## chalcopyrite AgInSe2 in I-42d
GGA-PBEsol results
frequency of the lowest Γ-point optical mode (negative values denote imaginary frequencies): 25.93 cm⁻¹

## tetragonal LaAg2Si2 in I4/mmm, #139
SOGGA11 results
ΔEf: -0.48 eV atom⁻¹

## RbCdSbBr2Cl4 in C2
r2SCAN meta-GGA results
remark: doubtful
orientationally averaged effective hole mass (harmonic average): 4.319 m_e

## orthorhombic Mg3SrO4 in Cmmm, #65
r2SCAN meta-GGA results
ΔEf: -2.78 eV atom⁻¹

## monoclinic GaAl3P3Sb in Cm, #8, under uniaxial strain of -2% in the [010] direction
HSE06 hybrid DFT results
mean atomic volume: 22.3 A^3/atom

## SrCaO4 in P2/c
r2SCAN meta-GGA results
mean atomic volume: 13.8 A^3/atom

## zinc-blende CdS in F-43m, +1% biaxial strain in the (110) plane
PET-OMat-S (machine-learned potential) results
E_strain: 1.419 meV atom⁻¹
mean in-plane stress (negative in compression): 0.861 GPa

## tetragonal AlP in P42/mnm, #136
BEEF-vdW results
mean atomic volume: 21.8 A^3/atom

## BaSr2La4O9 in R3
GGA-PBEsol results
electron effective mass: 0.54 m_e

## triclinic AgSbAsF12 in P1, #1
BEEF-vdW results
ΔEf: -2.01 eV atom⁻¹

## rhombohedral GeSc2Te4 in R-3m, #166, (0001) in-plane biaxial strain of +1.5%, no out-of-plane cell relaxation
HSE06 hybrid DFT results
calculated Eg: 1.36 eV

## hexagonal TiGaB in P-6m2, #187
r2SCAN meta-GGA results
mean atomic volume: 12.2 A^3/atom

## hexagonal PtAu in P63/mmc, #194
BLYP results
mean atomic volume: 18.1 A^3/atom

## tetragonal Hf2NbAu in P4/mmm, #123
PET-MAD-S 1.6 (machine-learned potential) results
mean atomic volume: 19.5 A^3/atom

## orthorhombic ScIn2AlN4 in Pmm2, #25
DSH results
calculated Eg: 2.36 eV

## Rh2CdIn3 in Fmmm
DFT-LDA results
ΔEf: -0.32 eV atom⁻¹

## KPtO6I in P312, -0.75% biaxial strain in the (11-20) plane
r2SCAN meta-GGA results
calculated Eg: 2.62 eV

## rhombohedral RbO3Cl in R3m, #160
HSE06 hybrid DFT results
remark: doubtful: it relaxed to a cell whose proportions differ from the given one's by over 8%
calculated lowest direct bandgap: 7.286 eV

## Sr3Ca3GeO8 in C2/m, -3% biaxial strain in the (001) plane
HSE06 hybrid DFT results
calculated lowest direct bandgap: 3.735 eV

## rhombohedral TiO3 in R-3m, #166
r2SCAN meta-GGA results
D_calc: 2.821 g cm⁻³
a: 5.650 Å
c: 6.123 Å

## CAsO3 in R-3m
rVV10 results
calculated Eg: 1.27 eV

## monoclinic Au2SnCuIn2 in C2, #5
MACE-MPA-0 (machine-learned potential) results
mean atomic volume: 21.0 A^3/atom

## orthorhombic Rb2Na2TiTe4 in C222, #21
HSE06 hybrid DFT results
mean atomic volume: 42.6 A^3/atom

## trigonal In2AlN2As in P3m1, #156, using the In2AlN2P cell parameters
r2SCAN meta-GGA results
average nearest-neighbor distance: 2.095 Å
average As-site bond length (4 nearest neighbors): 2.452 Å

## orthorhombic CoB in Pnma, #62, biaxially strained by +1.5% in the (010) plane
r2SCAN+rVV10 results
density of states within about 0.2 eV of the Fermi energy: 0.239 states/eV per atom
E_strain: 5.545 meV atom⁻¹
mean in-plane stress (negative in compression): 7.513 GPa

## hexagonal diamond Si in P63/mmc, +1% uniaxial strain along [0001]
GGA-PBEsol results
frequency of the lowest Γ-point optical mode (negative values denote imaginary frequencies): 98.26 cm⁻¹
directionally averaged lattice thermal conductivity κL at 300 K: 100.0 W/(m K)
lattice thermal conductivity perpendicular to the c axis at 300 K: 103.7 W/(m K)
c-axis phonon thermal conductivity κph at T = 300 K: 92.81 W/(m K)
directionally averaged lattice thermal conductivity at 300 K without isotope scattering: 104.8 W/(m K)
observed: unstrained Si (Fd-3m): thermal conductivity = 150 W/(m K) (bulk); unstrained Si (diamond cubic, Fd-3m): thermal conductivity = 150 W/(m K) (300 K)

## hexagonal TaNiP in P63/mmc, #194
r2SCAN meta-GGA results
ΔEf: -0.69 eV atom⁻¹

## cubic LiTiRhPb in F-43m, #216, ε = +1% along [001], all other strain components zero
HSE06 hybrid DFT results
calculated Eg: 1.42 eV

## ScAl3N4 in P3m1, -3% biaxial strain in the (0001) plane
PBEsol on HSE06 bands + spin-orbit coupling results
spherically averaged electron mobility μn (300 K): 30.32 cm²/Vs
directionally averaged electron mobility in the plane of the applied strain at T = 300 K: 45.31 cm²/Vs
electron drift mobility at 300 K, perpendicular to the strain plane: 0.343 cm²/Vs
μp at 300 K (isotropic average): 61.01 cm²/Vs
average μh in the strain plane at 300 K: 52.33 cm²/Vs
out-of-plane hole mobility at 300 K (normal to the strain plane): 78.38 cm²/Vs

## tetragonal Hg4SSeTe2 in P-42m, #111
PET-OMAD-S (machine-learned potential) results
maximum phonon frequency at Γ (simulation cell): 223.7 cm⁻¹

## trigonal BeZnSeTe in P3m1, #156
mTASK results
electron effective mass: 0.21 m_e

## rhombohedral BeHg2Zn2Te5 in R3m, #160
PET-OMat-S (machine-learned potential) results
ΔEf: -0.27 eV atom⁻¹